Calculated properties

PBE+D3(BJ) run on monoclinic platinum tin niobium sulfide PtSn2Nb2S10 (Cm) finished: lattice constant a = 22.25 Å, lattice constant b = 3.548 Å, lattice constant c = 8.464 Å, density = 4.952 g/cm³, mean distance to the nearest neighbour = 2.427 Å, β of the conventional cell = 109.5 °
PBE run on rhombohedral ordered Ge0.75Si0.25 (R3m) finished: lattice constant a = 4.014 Å, lattice constant c = 19.66 Å, density = 4.465 g/cm³, mean distance to the nearest neighbour = 2.441 Å
PBEsol run on rocksalt LaN (Fm-3m) finished: lattice constant a = 5.248 Å, density = 7.027 g/cm³, mean distance to the nearest neighbour = 2.624 Å, shortest distance from N to its first shell of neighbours = 2.624 Å, longest distance from N to its first shell of neighbours = 2.624 Å [measured: a = 5.295 Å (NaCl type), density 6.73 g/cm³ (cubic, 298 K)]
PBEsol run on orthorhombic calcium palladium germanide Ca2Pd2Ge (Fdd2) finished: lattice constant a = 9.852 Å, lattice constant b = 15.38 Å, lattice constant c = 5.546 Å, density = 5.780 g/cm³, mean distance to the nearest neighbour = 2.697 Å, shortest distance from Ge to its first shell of neighbours = 2.483 Å